We ran GFN1-xTB (tight binding) on WMoSe$_4$ [Pm, No. 6] (remark: doubtful: it relaxed to a cell whose proportions differ from the given one's by over 8%) and found that its energy per atom referenced to the P$\bar{6}$m2-ordered phase with 0% unlike pairs is 4.843 meV atom⁻¹.